First-principles data

Calculations on a He interstitial (He_i) in ordered K0.5Na0.5LaVO4 in P4/nmm with DFT (r2SCAN) yield a binding energy of one added He atom of -0.48 eV, a volume that one added He atom takes up of 6.1 Å³ and a change of the cell's net moment with one He atom added of 0.00 μB. With DFT (r2SCAN), we obtain for interstitial He in GaHf3N2 in P63/mmc a binding energy of one added He atom of -2.25 eV, a volume that one added He atom takes up of 6.1 Å³ and a change of the cell's net moment with one He atom added of 0.00 μB. Calculations on a He interstitial (He_i) in V2C (divanadium carbide) in P-3m1 with DFT (r2SCAN) yield a binding energy of one added He atom of -3.44 eV, a volume that one added He atom takes up of 4.7 Å³ and a change of the cell's net moment with one He atom added of 0.00 μB. With DFT (r2SCAN), we obtain for a He interstitial (He_i) in Y2Zr6P9 in P-31m a binding energy of one added He atom of -0.37 eV, a volume that one added He atom takes up of 2.7 Å³ and a change of the cell's net moment with one He atom added of 0.00 μB.